- Ba3Al2Ge2 in Immm: HSE06 ΔE_f -0.54 eV/atom
- NiLi2Br5 in Cm, no. 8, +1.6% biaxial strain in the (010) plane: HSE12 magnetization M 0.00 μB per atom